Computed values

At the BEEF-vdW level, Zn substituting for In in Pt4In (space group C2/c) (1 in 6) shows a substitutional energy of 0.30 eV.

At the HSE06 hybrid DFT level, gallium incorporated on the zinc sublattice in Hg₂MgS₄Zn (space group R3m, no. 160) (substituted fraction x = 1/4) (remark: doubtful: it includes the strain energy of another functional's geometry) shows a substitutional energy of 1.28 eV.